First-principles data

| formula | space group | case | functional | result |
|---|---|---|---|---|
| hafnium niobium carbide HfNb2C3 | P6_3/mmc | - | DFT-r2SCAN | surface energy for the energetically favored orientation and termination 2.05 J m⁻²; electron work function for the energetically most favorable surface orientation and termination 3.53 eV |
| scandium bismuth telluride Sc2BiTe | Pbcm | - | r2SCAN+rVV10 | surface energy for the energetically favored orientation and termination 0.91 J m⁻²; electron work function for the energetically most favorable surface orientation and termination 4.20 eV |
| cesium scandium sulfide CsSc4S6 | P2/m | - | DFT-r2SCAN | surface energy for the energetically favored orientation and termination 0.20 J m⁻²; electron work function for the energetically most favorable surface orientation and termination 0.78 eV |
| BaY4Ga5 intermetallic | Cmcm | - | r2SCAN+rVV10 | surface energy for the energetically favored orientation and termination 0.27 J m⁻²; electron work function for the energetically most favorable surface orientation and termination 2.06 eV |
| barium tantalum oxide Ba3Ta4O12 | P4/mmm | - | DFT-r2SCAN | surface energy for the energetically favored orientation and termination 0.51 J m⁻²; electron work function for the energetically most favorable surface orientation and termination 1.36 eV |
| calcium germanide CaGe | Pnma | - | DFT-r2SCAN | surface energy for the energetically favored orientation and termination 0.66 J m⁻²; electron work function for the energetically most favorable surface orientation and termination 3.54 eV |
| lanthanum palladium germanide La3Pd4Ge4 | Immm | - | r2SCAN+rVV10 | surface energy for the energetically favored orientation and termination 1.22 J m⁻² |
| lanthanum hafnium nitride LaHf2N3 | P-3m1 | - | DFT-PBEsol | surface energy for the energetically favored orientation and termination 1.43 J m⁻²; electron work function for the energetically most favorable surface orientation and termination 2.07 eV |
| barium lanthanum platinum silicide BaLaPt2Si6 | Amm2 | - | DFT-r2SCAN | surface energy for the energetically favored orientation and termination 0.67 J m⁻² |
| TiPt12In3 intermetallic | P4/mmm | - | DFT-r2SCAN | surface energy for the energetically favored orientation and termination 1.42 J m⁻²; electron work function for the energetically most favorable surface orientation and termination 4.92 eV; top-view Pt coverage of the most stable facet 73 % |
| RbY18Au38 intermetallic | P4/mmm | - | DFT-r2SCAN | surface energy for the energetically favored orientation and termination 0.13 J m⁻²; electron work function for the energetically most favorable surface orientation and termination 1.41 eV |
| Sc3Al intermetallic | Pm-3m | element: Al | DFT-r2SCAN | surface energy for the energetically favored orientation and termination 1.25 J m⁻² |
| manganese aluminum boride Mn4AlB5 | Cmcm | element: Al | DFT-r2SCAN | surface energy for the energetically favored orientation and termination 1.53 J m⁻²; electron work function for the energetically most favorable surface orientation and termination 3.90 eV; top-view Al coverage of the most stable facet 88 % |
| SrNiBN | P4/nmm | - | DFT-r2SCAN | surface energy for the energetically favored orientation and termination 0.53 J m⁻²; electron work function for the energetically most favorable surface orientation and termination 1.57 eV |
| CoBe4Si | F-43m | element: Si | DFT-r2SCAN | surface energy for the energetically favored orientation and termination 1.50 J m⁻² |
| Ca8SnN2 | Immm | - | r2SCAN+rVV10 | surface energy for the energetically favored orientation and termination 0.62 J m⁻²; electron work function for the energetically most favorable surface orientation and termination 2.97 eV |